Calculated properties

Crystal & Symmetry & System & Functional & Remark & Result \\
\hline
AgLa5 & P4/mmm & +2% (110) biaxial strain & r²SCAN & - & out-of-plane strain normal to (110) -2.083 % \\
A-La2O3 & - & uniaxial strain ∥ [1-100]: -1.5% & r2SCAN+SOC & - & strain energy Es 1.072 meV atom⁻¹; axial stress under uniaxial loading (tensile positive) -1.403 GPa \\
ordered CdSe0.6Te0.4 & Imm2 & - & bond-order (force field) & without LO-TO splitting & highest phonon wavenumber at q = 0 (without LO–TO splitting) 222 cm^-1 \\
B4Fe6MnPd & Amm2 & - & PET-OMat-S (machine-learned potential) & - & ΔHf -0.23 eV atom⁻¹ \\
MgS2SeZn2 & P3m1 & - & PET-OMat-S (machine-learned potential) & - & bulk elastic modulus 59 GPa \\
AsCuIn2Se2 & I-4m2 & +1.5% (001) biaxial strain & PBEsol+SOC & without LO-TO splitting & highest phonon wavenumber at q = 0 (without LO–TO splitting) 216 cm^-1 \\
CdMg2Se5Zn2 & I-4m2 & - & HSE06 & - & computed band gap Eg 2.46 eV \\
AlIn3N7Sc3 & R3m & - & PBEsol & - & bulk elastic modulus 202 GPa \\
CaO2 & Pna2_1 & -1% (001) biaxial strain & PET-OMat-S+D3(BJ) (machine-learned potential) & - & strain energy Es 1.327 meV atom⁻¹; half-trace of the in-plane stress tensor (compression negative) -1.723 GPa \\
SrYNO & P4/mmm & - & LDA & without LO-TO splitting & highest phonon wavenumber at q = 0 (without LO–TO splitting) 437 cm^-1 \\
alpha-O & - & under an applied pressure of 6 GPa & r²SCAN & - & total magnetic moment per atom 1.00 Bohr magnetons per atom \\
FeMn3Ni2 & P4/mmm & - & BLYP & doubtful: it includes the strain energy of another functional's geometry & ΔHf 0.05 eV atom⁻¹ \\